| compound | case | functional | remark | Bader charge of the reacting Mo atom at the transition state [e] | Bader charge of the reacting C atom at the transition state [e] | Bader charge of the reacting H atom at the transition state [e] |
|---|---|---|---|---|---|---|
| clean Mo(110) surface | reaction AlEt3 → C6H14Al* + H* (by C-H scission; AlEt3 = triethylaluminium) at a full inhibitor layer of butanethiol (bound by BuSH → C4H9S* + ½ H2; 5.9 per nm²), less one molecule per cell,, 1.54 nm² periodic slab model | r2SCAN+rVV10 | an unconfirmed saddle; the inhibitors move aside, over an unknown barrier | 0.35 | -0.79 | -0.21 |